LC-ωPBE-D3(BJ)/SMD//B3LYP-D4 gives the aqueous cleavage of the Ge-O bond of Ge(GeH3)3-OGeH3 (a cluster model of germanium's native oxide) by F⁻ (3 additional explicit water molecules, 1 M etchant, associative mechanism) (remark: this method missed its lab check) a Gibbs energy of the reactant complex relative to the separated reactants (25 °C) of 32.8 kJ/mol, a Gibbs energy of the intermediate relative to the separated reactants (adduct, 25 °C) of 44.3 kJ/mol and a Gibbs energy of the product complex relative to the separated reactants (25 °C) of 57.0 kJ/mol.
DLPNO-CCSD(T)/CBS//B3LYP-D4 plus ωB97M-V/SMD solvation predicts that OH⁻ attack on the Si-Si bond of SiF₃-SiH₂BH₃⁻ in water (cluster model of B-doped silicon) (3 additional explicit water molecules, 1 M etchant, associative mechanism) (remark: this method missed its lab check; continuum solvation is poor at so high a charge) has a Gibbs energy of the reactant complex relative to the separated reactants (25 °C) of 36.7 kJ/mol, a Gibbs energy of the intermediate relative to the separated reactants (adduct, 25 °C) of -27.8 kJ/mol, a Gibbs energy of the second transition state relative to the separated reactants (Si-Si breaks and H transfer, 25 °C) of 94.8 kJ/mol and a Gibbs energy of the product complex relative to the separated reactants (25 °C) of -152.5 kJ/mol.
PBE0-D3(BJ)/SMD//B3LYP-D4 gives the Ti-O hydrolysis step in acidic wet etching of TiO₂ (modeled by the Ti(OH)₃-OTi(OH)₃ cluster) with aqueous H₃O⁺ (4 additional explicit water molecules, 1 M etchant, hydrolysis) (remark: this method missed its lab check; includes the metal's uptake of water; the metal may hold too few waters; forms with a further bridge, which can be much lower, were left out) a Gibbs energy of the reactant complex relative to the separated reactants (25 °C) of -17.0 kJ/mol, a Gibbs energy of the transition state relative to the separated reactants (Ti-O breaks, 25 °C) of 39.5 kJ/mol and a Gibbs energy of the product complex relative to the separated reactants (25 °C) of 26.6 kJ/mol.
LC-ωPBE-D3(BJ)/SMD//B3LYP-D4 gives acid hydrolysis of the Si–N bond in the silicon nitride cluster model SiF₃-NHSi(OH)₃ by H₃O⁺ in aqueous solution (3 additional explicit water molecules, 1 M etchant, associative mechanism) (remark: this method missed its lab check) a Gibbs energy of the reactant complex relative to the separated reactants (25 °C) of 32.9 kJ/mol, a Gibbs energy of the first transition state relative to the separated reactants (Si-O forms, 25 °C) of 56.3 kJ/mol, a Gibbs energy of the first intermediate relative to the separated reactants (adduct, 25 °C) of 44.1 kJ/mol, a Gibbs energy of the second transition state relative to the separated reactants (H transfer, 25 °C) of 53.9 kJ/mol, a Gibbs energy of the second intermediate relative to the separated reactants (adduct, 25 °C) of 54.4 kJ/mol and a Gibbs energy of the third transition state relative to the separated reactants (H transfer, 25 °C) of 53.4 kJ/mol.
r2SCAN-D4/SMD//B3LYP-D4 predicts that the aqueous cleavage of the Si-Ge bond of Si(OH)-Ge at a corner of a ten-atom cage cut from silicon and capped with H, as on a (111) face, with Si elsewhere (a cluster model of SiGe) by water (neat H₂O, direct path not via an adduct, 3 added explicit H₂O) (remark: this method missed its lab check) has a Gibbs energy of the reactant complex relative to the separated reactants (25 °C) of 9.6 kJ/mol, a Gibbs energy of the intermediate relative to the separated reactants (with the bond broken and a new group on the center, 25 °C) of 70.2 kJ/mol, a Gibbs energy of the second transition state relative to the separated reactants (H transfer, 25 °C) of 64.1 kJ/mol and a Gibbs energy of the product complex relative to the separated reactants (25 °C) of -36.0 kJ/mol.
PBE0-D3(BJ)/SMD//B3LYP-D4 gives the aqueous cleavage of the Ge-Ge bond of GeH3-GeH3 (a cluster model of germanium) by HF2⁻ with NH4⁺ (microsolvated by 3 additional H2O, c(preassociated etchant) = 1 mol/L, direct path without an adduct) (remark: this method missed its lab check) a Gibbs energy of the reactant complex relative to the separated reactants (25 °C) of 30.1 kJ/mol, a Gibbs energy of the transition state relative to the separated reactants (Ge-F forms, Ge-Ge breaks and H transfer, 25 °C) of 152.9 kJ/mol and a Gibbs energy of the product complex relative to the separated reactants (25 °C) of 44.6 kJ/mol.
r2SCAN-D4/SMD//B3LYP-D4 predicts that the aqueous cleavage of the Al-N bond of AlF2(H2O)-NHAl(OH)2(H2O) (a cluster model of AlN) by HCl (3 further explicit waters, etchant at 1 mol/L, its parts already together, a path on which the metal first binds the new group) (remark: this method missed its lab check; includes the metal's uptake of water; the metal may hold too few waters; forms with a further bridge, which can be much lower, were left out) has a Gibbs energy of the reactant complex relative to the separated reactants (25 °C) of -40.0 kJ/mol, a Gibbs energy of the first transition state relative to the separated reactants (Al-Cl forms and H transfer, 25 °C) of -4.7 kJ/mol, a Gibbs energy of the intermediate relative to the separated reactants (with the bond whole and a new group other than water on the metal, 25 °C) of -25.8 kJ/mol, a Gibbs energy of the second transition state relative to the separated reactants (Al-N breaks, 25 °C) of 29.7 kJ/mol and a Gibbs energy of the product complex relative to the separated reactants (25 °C) of -80.0 kJ/mol.
LC-ωPBE-D3(BJ)/SMD//B3LYP-D4 gives the aqueous oxidation of the Ge-H bond of GeH2(GeH3)-H (a cluster model of germanium) by H2O2 with F⁻ (3 additional explicit water molecules, 1 M preassociated etchant, single-step oxidation) (remark: this method missed its lab check) a Gibbs energy of the reactant complex relative to the separated reactants (25 °C) of 21.2 kJ/mol, a Gibbs energy of the transition state relative to the separated reactants (Ge-O forms, H-O forms, Ge-H breaks, O-O breaks and H transfer, 25 °C) of 191.9 kJ/mol and a Gibbs energy of the product complex relative to the separated reactants (25 °C) of -339.2 kJ/mol.
r2SCAN-D4/SMD//B3LYP-D4 predicts that the breaking of the Si-O bond in a cluster model of SiGe, SiH₂(GeH₃)-OH, on reaction with HF₂⁻ in the aqueous phase (3 additional explicit water molecules, 1 M etchant, associative mechanism) (remark: this method missed its lab check) has a Gibbs energy of the reactant complex relative to the separated reactants (25 °C) of 13.2 kJ/mol, a Gibbs energy of the first intermediate relative to the separated reactants (adduct, 25 °C) of 32.5 kJ/mol, a Gibbs energy of the second transition state relative to the separated reactants (2 H transfers, 25 °C) of 33.0 kJ/mol, a Gibbs energy of the second intermediate relative to the separated reactants (adduct, 25 °C) of 16.0 kJ/mol and a Gibbs energy of the product complex relative to the separated reactants (25 °C) of -2.6 kJ/mol.
ωB97M-V/C-PCM//B3LYP-D4 predicts that the aqueous cleavage of the Si-H bond of Si(SiH3)(OH)2-H (a cluster model of silicon) by F⁻ with NH4⁺ (3 further explicit waters, etchant at 1 mol/L, its parts already together, associative path) (remark: this method missed its lab check) has a Gibbs energy of the reactant complex relative to the separated reactants (25 °C) of 10.5 kJ/mol, a Gibbs energy of the first transition state relative to the separated reactants (Si-F forms, 25 °C) of 35.3 kJ/mol, a Gibbs energy of the intermediate relative to the separated reactants (adduct, 25 °C) of 21.4 kJ/mol, a Gibbs energy of the second transition state relative to the separated reactants (Si-H breaks and H transfer, 25 °C) of 60.4 kJ/mol and a Gibbs energy of the product complex relative to the separated reactants (25 °C) of -71.1 kJ/mol.
ωB97M-V/SMD//B3LYP-D4 predicts that the oxidation by H₂O₂ in water of the Si-C bond of Si(OH)F₂-CH₂SiH₃, a molecular model of SiC or SiCO (stepwise oxidation mechanism, 3 additional explicit waters, etchant concentration 1 mol/L) (remark: this method missed its lab check) has a Gibbs energy of the reactant complex relative to the separated reactants (25 °C) of 23.0 kJ/mol, a Gibbs energy of the intermediate relative to the separated reactants (adduct, 25 °C) of 61.4 kJ/mol and a Gibbs energy of the product complex relative to the separated reactants (25 °C) of -295.7 kJ/mol.
PBE0-D3(BJ)/SMD//B3LYP-D4 gives the aqueous cleavage of the Si-Cl bond of Si(SiH3)3-Cl (a cluster model of silicon after a halogen's etch) by HF2⁻ (4 further explicit waters, etchant at 1 mol/L, associative path) (remark: this method missed its lab check) a Gibbs energy of the reactant complex relative to the separated reactants (25 °C) of 24.3 kJ/mol, a Gibbs energy of the intermediate relative to the separated reactants (adduct, 25 °C) of -6.8 kJ/mol and a Gibbs energy of the product complex relative to the separated reactants (25 °C) of -16.5 kJ/mol.